Crystal	System	Method	Remark	Result
uncovered (0001) face of ruthenium	band of the symmetric Ru-C stretch of CH2 bonded to three Ru (one mode per cell) at the reacting site after the step Me* → CH2* + H* (earlier: Me is adsorbed alone), 1.0 nm² cell	DFT (PBEsol)	such values missed their lab check in r2SCAN+rVV10; the product may have lower forms	harmonic frequency 551 cm-1
otherwise bare Si(001)(2×1) capped by a single Ge layer	band of the twist of SiH2 bonded to two Ge (one mode per cell) at the reacting site before the step SiH2* → SiH* + H* (bridging neighbouring atoms of two dimers in one row (Ge and Ge)), 2.4 nm² cell	r2SCAN+rVV10	-	harmonic frequency 577 cm-1; harmonic band position after H → D exchange 411 cm-1